Computed values

compound; symmetry; system; method; remark; result
Fe2CoPtB2; Fmm2; (110) surface, 7.4 Å film; HSE06; -; magnetic moment per atom 1.2 Bohr magnetons per atom
(001) In₅Sn₂ surface; C2/m, no. 12; film thickness 14.7 Å; HSE06; -; calculated band gap 0.0 eV
Y6RuI10; P-1; neutral I interstitial, 34-atom cell, from the pure elements; LDA; doubtful: it includes the strain energy of another functional's geometry; defect formation enthalpy ΔHf -1.4 eV
MnFe₂PdNi₂; P4mm, no. 99; -; r²SCAN; -; magnetic moment per atom 1.9 Bohr magnetons per atom
GaSi2GeC3N; Pm; -; PET-OMAD-S (machine-learned potential); -; V/N 11 Å³ per atom
(100) In₄GaP₄As surface; Imm2, no. 44; film thickness 4.1 Å; LDA; -; calculated band gap 1.2 eV
rubidium hexabromotitanate(IV); Fm-3m, no. 225; substitutional Sb on the Ti site (Sb_Ti), substitution level 1/4; DD-RSH-CAM; doubtful; calculated width of the largest electronic gap close to EF 1.766 eV
CuZrI6; C2; neutral Zr vacancy, 32-atom cell; r2SCAN+D3(BJ); -; "mean outward displacement of first-shell atoms from the defect site -0.072 Å; greatest distance moved by any host atom 1.039 Å"
Hf₃Co₄Ge₂Si₂; Immm, no. 71; neutral Ge vacancy defect (Vac_Ge), pure-element reservoirs, 33-atom supercell; PET-OMat-S (machine-learned potential); -; defect formation enthalpy ΔHf 2.7 eV
ZrPd₂Au; I4/mmm, no. 139; substitutional Cu on the Pd site (Cu_Pd), substitution level 1/16; PBEsol; -; N(E) within ~0.4 eV of EF 0.356 states/eV per atom
La₂RhGe; Amm2, no. 38; neutral Rh vacancy defect (Vac_Rh), calculated in a cell of 24 atoms; PBEsol; -; N(E) within ~0.4 eV of EF 0.837 states/eV per atom
Pd₂InO₄; C2/c, no. 15; -; HSE06; -; N(E) within ~0.4 eV of EF 0.104 states/eV per atom